calcite-type MnCO₃, neutral V_C center, 40-site supercell / r²SCAN / average outward movement of the atoms coordinating the defect site 0.409 angstrom / maximum atomic displacement in the host lattice 0.469 angstrom
Zn3CdAs8 (space group C222), neutral Cd-on-Zn antisite (site 2 of 2), 24-atom cell / r²SCAN / average outward movement of the atoms coordinating the defect site 0.124 angstrom / maximum atomic displacement in the host lattice 0.127 angstrom
K₄AgAuSb₂ (space group C2/m, No. 12), neutral Sb_Au center, 32-site supercell / GGA-PBE / average outward movement of the atoms coordinating the defect site 0.494 angstrom / maximum atomic displacement in the host lattice 0.495 angstrom
TiSnS₃Se (space group P3m1, No. 156), neutral Sn_Se center, 24-site supercell / PBE+D3(BJ) / average outward movement of the atoms coordinating the defect site 0.066 angstrom / maximum atomic displacement in the host lattice 0.166 angstrom
ScBiFe₂O₆ (space group R3, No. 146), neutral V_Bi center, 40-site supercell / GGA-PBE / average outward movement of the atoms coordinating the defect site 0.074 angstrom / maximum atomic displacement in the host lattice 0.337 angstrom
CaNi₂O₄ (space group C2/c, No. 15), neutral V_Ni center, 28-site supercell / GGA-PBEsol / average outward movement of the atoms coordinating the defect site 0.159 angstrom / maximum atomic displacement in the host lattice 1.339 angstrom
In₂AlAs₃ (space group P3m1, No. 156), neutral V_As center (next to 4 In), 24-site supercell / GGA-PBE / average outward movement of the atoms coordinating the defect site -0.238 angstrom / maximum atomic displacement in the host lattice 0.662 angstrom
Rb2PtS2 (space group Immm), neutral S-on-Pt antisite, 35-atom cell / GGA-PBE / average outward movement of the atoms coordinating the defect site 0.115 angstrom / maximum atomic displacement in the host lattice 0.118 angstrom